At the r²SCAN+rVV10 level, the etch step (*O)3SiF + PF5(g) → (*O)2SiF2 + *OPF4 (PF5 breaking the Si-O back bond) on (101)-oriented α-cristobalite SiO2 with 4.9 single surface silanol groups per square nanometer (cell area 1.63 nm²) (remark: this method missed its lab check on barriers) shows a barrier height ΔE‡ above the adsorbed pre-reaction complex of 1.06 eV, a TS energy relative to isolated reactants of 0.74 eV, a ΔE‡_rev of 0.35 eV and an overall reaction barrier, taken as the greatest climb from any state to one after it of 1.06 eV.